First-principles data

adsorbate-free Mo(110), surface Mo atom (bonded to 10 Mo, and to 2 Cl of the adsorbate; 0.1 Å above the adsorbate-free surface's top heavy atom) beside reacted InCl3 (split into In (on Mo) and 3 × Cl (on Mo)), coverage 0.89 × 10¹⁴ cm⁻²; r²SCAN+rVV10 (remark: other products may be lower); Mo-Mo bond length (min) 2.67 Å; longest Mo–Mo bond length 3.17 Å; minimum Mo–Cl bond distance to the adsorbed species 2.60 Å; longest Mo–Cl bond length to the adsorbate 2.62 Å